RPBE + harmonic transition-state theory on rescaled r²SCAN geometries and vibrations run on excess carbon atom in a-Ru72B28, averaged over cells, tunneling neglected (remark: not checked against measurements; a site's energy may be too low, if the glass itself settled; a most stable site has a host atom moved to another place, and a lower one may have been missed; for H in metallic glasses such barriers are mostly above the measured ones; a learned potential made the glass; may be off by several orders of magnitude) finished: decimal logarithm of diffusivity D in m²·s⁻¹ at T = 25 °C = -32.9, decimal logarithm of diffusivity D in m²·s⁻¹ at T = 100 °C = -27.6, decimal logarithm of diffusivity D in m²·s⁻¹ at T = 400 °C = -18.2
PBEsol + harmonic transition-state theory on rescaled r²SCAN geometries and vibrations run on NbN (niobium nitride) (P-6m2), migration of the Cl interstitial, Cl sitting on an N site, N displaced, slowest direction, in-plane (001) (remark: not checked against measurements; the small cell strains the interstitial, raising its energy; the small cell strains the saddle, raising its energy; a lower path may have been missed; most of the impurity would be trapped at vacancies, so a measured diffusivity would be lower; reaching this path from the most stable site may cost more) finished: base-10 logarithm of the diffusivity D (m²/s) at 100 °C = -58.7, base-10 logarithm of the diffusivity D (m²/s) at 400 °C = -35.5, base-10 logarithm of the diffusivity D (m²/s) at 800 °C = -24.8, effective activation energy of diffusivity, −k_B d(ln D)/d(1/T), at 400 °C = 3.85 eV, common logarithm of the diffusion frequency factor D₀ in m²/s at 400 °C = -6.6
RPBE + harmonic transition-state theory on rescaled r²SCAN geometries and vibrations run on excess hydrogen atom in a-W36Si14N50, averaged over cells, tunneling neglected (remark: not checked against measurements; a site's energy may be too low, if the glass itself settled; for H in metallic glasses such barriers are mostly above the measured ones; a learned potential made the glass; may be off by several orders of magnitude) finished: decimal logarithm of diffusivity D in m²·s⁻¹ at T = 25 °C = -32.9, decimal logarithm of diffusivity D in m²·s⁻¹ at T = 100 °C = -27.6, decimal logarithm of diffusivity D in m²·s⁻¹ at T = 400 °C = -18.0
r²SCAN+rVV10 + harmonic transition-state theory on rescaled r²SCAN geometries and vibrations run on TiC (titanium carbide) (Fm-3m), migration of the S interstitial, stable configuration: substitutional S on the C sublattice plus the ejected C atom (remark: not checked against measurements; the lowest interstitial has a host atom off its site, which may take a high barrier to reach; in the undisturbed crystal it would dissolve less, bind to vacancies much more strongly and perhaps move faster; a lower path may have been missed; most of the impurity would be trapped at vacancies, so a measured diffusivity would be lower; reaching this path from the most stable site may cost more) finished: base-10 logarithm of the diffusivity D (m²/s) at 100 °C = -83.7, base-10 logarithm of the diffusivity D (m²/s) at 400 °C = -49.7, base-10 logarithm of the diffusivity D (m²/s) at 800 °C = -34.0, effective activation energy of diffusivity, −k_B d(ln D)/d(1/T), at 400 °C = 5.64 eV, common logarithm of the diffusion frequency factor D₀ in m²/s at 400 °C = -7.4